Computed values

Q: What does MS1 give for a film, in (0001) orientation, of cobalt (Co) (roughly 10 Å in thickness, outermost Co sites occupied by Fe)?
A: The WF is 5.10 eV.

Task: estimate the HSE03 result for a Fe2Pd8Sb(100) slab [C2/m] (20.0 Å slab).
Answer: WF 4.27 eV

Task: estimate the DFT (PBEsol) result for the (100) surface of Ti2IrGe2 [P4/mnc] (12.8 Å film).
Answer: calculated band-gap energy 0.00 eV

Q: What does SCAN give for Nb replacing W (next to 10 Si) in TaW3GeSi7 [P4mm] (16.7% Nb doping)?
A: The DOS within ~0.4 eV of E_F is 0.224 states/eV per atom.

Q: What does DFT (PBEsol) give for a CaYAgAl(110) slab [F-43m] (7.7 Å slab)?
A: The surface energy is 0.97 J m-2.

Task: estimate the DFT (PBEsol) result for a ThCr2Si2-type BaRu2As2(101) slab (7.8 Å slab).
Answer: DOS within ~0.2 eV of E_F 0.943 states/eV per atom

Q: What does vdW-DF2 give for Rb2K2Zn2SiGe [Amm2]?
A: The elastic-constant Debye temperature T_D is 153.9 K.

Q: What does HSE06 hybrid DFT give for Sr replacing K in KCdN3O6 [R3] (1/4 substitution)?
A: The calculated largest gap near E_F is 3.191 eV, the calculated energy gap between occupied and unoccupied states is 0.141 eV, the total spin magnetic moment of the cell is 1 μ_B and the largest on-site spin moment is 0.134 μ_B.

Q: What does sX-LDA give for a CaAg2SnS4(100) slab [I-42m] (15.3 Å slab)?
A: The electron affinity χ is 4.48 eV.

Task: estimate the HSEsol result for Fe replacing Cu (site 2 of 2) in CaMg6Cu6 [C2/m] (1/12 substitution).
Answer: DOS within ~0.4 eV of E_F 0.332 states/eV per atom, spin polarization P close to the Fermi level 0.16 %, total spin magnetic moment of the cell 2.725 μ_B and largest on-site spin moment 3.113 μ_B

Q: What does HSE06 hybrid DFT give for a neutral Ta-on-Zr antisite in Hf3Zr3TaN8 [R-3m] (30-atom cell, from the pure elements) (remark: doubtful: it includes the strain energy of another functional's geometry)?
A: The E_form is 1.90 eV.

Task: estimate the PBEsol+D3(BJ) result for the (11-20) surface of Au2Zn3 [P-3m1] (8.6 Å film).
Answer: WF 4.63 eV